- AuCu3-type MgPd3: SCAN (remark: doubtful) average Fermi velocity 3.480 10⁵ m/s
- MoN4Nb3 (Pmm2), uniaxially strained by +4.5% along [010], zero transverse strain: PBEsol electronic density of states near the Fermi level (within about 0.2 eV) 0.312 states/eV per atom, elastic strain energy 47.59 meV atom⁻¹, uniaxial stress (tension positive) 31.26 GPa